compound	symmetry	system	functional	remark	result
MnGa2S2O2	C2, monoclinic	-	DFT (LDA)	not the ground state	maximum phonon frequency at Γ (simulation cell) 604.0 cm⁻¹; largest atomic spin magnetic moment 4.639 Bohr magnetons; mixing enthalpy with respect to I-4 MnGa2S4 and I-4 MnGa2O4 30.58 meV per atom
CsK2Tl3I6	Cm, monoclinic	-	DFT (r2SCAN)	-	maximum phonon frequency at Γ (simulation cell) 102.1 cm⁻¹; mixing enthalpy with respect to R3m KTlI2 and R3m CsTlI2 3.618 meV per atom
Cu2HgSiSe4	I-42m, tetragonal	-	GAM	-	maximum phonon frequency at Γ (simulation cell) 384.1 cm⁻¹
Li3Tl2Br5	C2/m	-	DFT-PBEsol	-	maximum phonon frequency at Γ (simulation cell) 344.1 cm⁻¹
Lu6TaO12	R-3, rhombohedral	-	DFT (r2SCAN)	-	maximum phonon frequency at Γ (simulation cell) 777.6 cm⁻¹
HfSnO4	Cmmm, orthorhombic	1 + 1 superlattice	DFT (r2SCAN)	-	maximum phonon frequency at Γ (simulation cell) 784.8 cm⁻¹
Mg3SSeTe	Cm, monoclinic	-	DFT-PBEsol	-	maximum phonon frequency at Γ (simulation cell) 327.3 cm⁻¹
Ba2CuAg3O4	C2/m, monoclinic	-	hybrid DFT (HSE06)	-	maximum phonon frequency at Γ (simulation cell) 594.2 cm⁻¹; mixing enthalpy with respect to I41/amd BaCu2O2 and I41/amd BaAg2O2 -2.707 meV per atom